gaseous SnClI2, name: chlorodiiodotin by binary-encounter-Bethe (BEB) theory on G0W0 levels//ωB97X-D3(BJ) (remark: not checked against measurements) -> total electron-impact ionization cross section at 10 eV 0.151 Å², total electron-impact ionization cross section at 12 eV 1.78 Å², total electron-impact ionization cross section at 15 eV 5.38 Å², total electron-impact ionization cross section at 20 eV 10.2 Å², total electron-impact ionization cross section at 30 eV 15.7 Å², total electron-impact ionization cross section at 50 eV 18.6 Å²
gaseous AlMe3(NCMe), name: (acetonitrile)trimethylaluminium by binary-encounter-Bethe (BEB) theory on G0W0 levels//ωB97X-D3(BJ) (remark: not checked against measurements) -> total electron-impact ionization cross section at 10 eV 0.380 Å², total electron-impact ionization cross section at 12 eV 1.20 Å², total electron-impact ionization cross section at 15 eV 3.70 Å², total electron-impact ionization cross section at 20 eV 8.34 Å², total electron-impact ionization cross section at 30 eV 14.9 Å², total electron-impact ionization cross section at 50 eV 19.8 Å²
gaseous NiCl2(tmeda), name: dichloro(tetramethylethylenediamine)nickel by binary-encounter-Bethe (BEB) theory on Hartree-Fock orbitals with an ωB97M-V threshold (remark: not checked against measurements) -> total electron-impact ionization cross section at 10 eV 0.202 Å², total electron-impact ionization cross section at 12 eV 1.11 Å², total electron-impact ionization cross section at 15 eV 3.67 Å², total electron-impact ionization cross section at 20 eV 9.24 Å², total electron-impact ionization cross section at 30 eV 17.9 Å², total electron-impact ionization cross section at 50 eV 25.7 Å²
gaseous Y(SiH3)3, name: tris(silyl)yttrium by binary-encounter-Bethe (BEB) theory on G0W0 levels//ωB97X-D3(BJ) (remark: not checked against measurements) -> total electron-impact ionization cross section at 10 eV 0.775 Å², total electron-impact ionization cross section at 12 eV 2.28 Å², total electron-impact ionization cross section at 15 eV 6.33 Å², total electron-impact ionization cross section at 20 eV 11.8 Å², total electron-impact ionization cross section at 30 eV 17.8 Å², total electron-impact ionization cross section at 50 eV 20.8 Å²